First-principles data

MACE-MPA-0 (machine-learned potential) run on triclinic MgAs4O8 (P-1, No. 2) finished: formation energy from the elements = -1.43 eV atom⁻¹
PBEsol run on monoclinic Zn2ZrO4 (C2/m, No. 12) finished: theoretical minimum direct energy gap = 2.896 eV
revTPSS run on orthorhombic PbMgSnS3 (Imm2, No. 44) finished: formation energy from the elements = -0.81 eV atom⁻¹
LDA run on monoclinic KRbNa2ZrS3Se (Cm, No. 8) finished: electron band mass = 0.59 mₑ
PBEsol run on BaCa2Si6 (R-3) finished: V/N = 22.3 Å³ per atom
revPBE0 run on trigonal TlCdRhI6 (P312, No. 149) finished: theoretical minimum direct energy gap = 2.974 eV
PET-OMat-S (machine-learned potential) run on orthorhombic Mo4Pt3Cu (Cmm2, No. 35) finished: lowest optical-branch frequency at the BZ center (negative for an imaginary mode) = 91.08 cm-1
AM05 run on triclinic ordered Mg0.5Cd0.5Se0.5Te0.25S0.25 (P1, No. 1) finished: V/N = 28.0 Å³ per atom
PBEsol run on trigonal Zr2HfC2N (P-3m1, No. 164) finished: formation energy from the elements = -1.33 eV atom⁻¹
LDA run on orthorhombic Mg2Rh3In (Cmmm, No. 65) finished: electronic density of states near the Fermi level (within about 0.2 eV) = 0.400 states/eV per atom
optB88-vdW run on orthorhombic V5Cu (Cmmm, No. 65) finished: V/N = 13.2 Å³ per atom
LAK run on Sr2NiP (Amm2) (remark: doubtful: it includes the strain energy of another functional's geometry) finished: formation energy from the elements = -0.58 eV atom⁻¹
HSE06 run on diamond (C), under uniaxial strain of +1.2% in the [111] direction finished: theoretical minimum direct energy gap = 6.692 eV; vs experiment: unstrained C (diamond, Fd-3m): smallest direct gap 7.4 eV (298 K)
DD-RSH-CAM run on LiNbSeO6 (R3) finished: theoretical minimum direct energy gap = 4.390 eV
r2SCAN run on monoclinic TaCrIr10 (C2/m, No. 12) finished: calculated density = 20.83 g/cm3, average nearest-neighbor distance = 2.685 Å, a = 7.703 Å, lattice constant b = 7.717 Å, c = 6.092 Å, lattice angle β of the conventional cell = 108.4 degrees
rVV10 run on monoclinic Sc3AsS2Se4 (Cm, No. 8), under uniaxial strain of +2.25% in the [010] direction (remark: without LO-TO splitting) finished: ω_max(Γ) = 301 cm-1
PBEsol run on Ta2RuNi (P4/mmm) (remark: without LO-TO splitting) finished: ω_max(Γ) = 226 cm-1
TASK run on LaYCN2O2 (P3m1), at 5 GPa finished: theoretical minimum direct energy gap = 5.531 eV
r²SCAN+D3(BJ)-ATM run on CuPt-type PdAg finished: V/N = 15.8 Å³ per atom
HSE06+BSE run on MgSiO3 post-perovskite (Cmcm, No. 63), under uniaxial strain of -1% in the [010] direction finished: refractive index at λ = 589 nm from the Bethe–Salpeter equation = 1.855; vs experiment: unstrained MgSiO3 (enstatite (orthorhombic)): refractive index 1.65 (at 589 nm, single value)
PBEsol run on InGa2AlSbAs3 (Amm2) finished: polycrystalline P-wave velocity = 4.483 km s⁻¹, transverse wave speed c_T in a polycrystalline solid = 2.509 km s⁻¹, Debye temperature from elastic constants = 282.3 K
r2SCAN run on orthorhombic Al2NP (Pmc21, No. 26) finished: lowest optical-branch frequency at the BZ center (negative for an imaginary mode) = 148.5 cm-1, direction-averaged lattice contribution to the thermal conductivity at 300 K = 62.49 W/(m K), directionally averaged lattice thermal conductivity at 300 K without isotope scattering = 62.51 W/(m K)
PBEsol run on triclinic Mg2SnPbPAs3 (P1, No. 1) (remark: without LO-TO splitting) finished: ω_max(Γ) = 335 cm-1
rVV10 run on trigonal ZrTiPtSe6 (P3m1, No. 156) (remark: without LO-TO splitting) finished: ω_max(Γ) = 260 cm-1